Simulation summary

Task: estimate the RS-DDH result for BaSrLaTaO6 (space group Cm).
Answer: calculated electronic band gap 5.9 eV

Q: What does HSE give for palladium nickel oxide (PdNiO2) (space group R-3m) ((0001) biaxial strain, ε = -1%)?
A: The calculated electronic band gap is 0.0 eV.

Task: estimate the DD-RSH-CAM+SOC result for silver gallium tin oxide (AgGaSnO4) (space group I-4).
Answer: calculated electronic band gap 3.8 eV

Task: estimate the HSE result for intermetallic TiAg2In4 (space group P4/mmm).
Answer: calculated electronic band gap 0.0 eV

Task: estimate the HSE result for PbB2SiO6 (space group R-3).
Answer: calculated electronic band gap 5.8 eV

Task: estimate the DFT-LDA result for VWSe3Te (space group P3m1).
Answer: calculated electronic band gap 0.0 eV

Task: estimate the r²SCAN result for indium gold antimonide (InAu2Sb) (space group Pm) (+0.75% uniaxial strain parallel to [010]).
Answer: calculated electronic band gap 0.0 eV

Task: estimate the QSGW result for MgY2GeO6 (space group R-3).
Answer: calculated electronic band gap 8.3 eV

Q: What does HSE give for ordered Ba0.2Sr0.2Ca0.6O (space group Cm)?
A: The calculated electronic band gap is 4.5 eV.

Q: What does LDA (VWN) give for In2BaCl2Br2 (space group C2/m)?
A: The calculated electronic band gap is 2.3 eV.

Q: What does QSGW give for InB4PSb4 (space group I-4)?
A: The calculated electronic band gap is 1.4 eV.

Q: What does r²SCAN give for La2Zn2I (space group P-6m2)?
A: The calculated electronic band gap is 0.0 eV.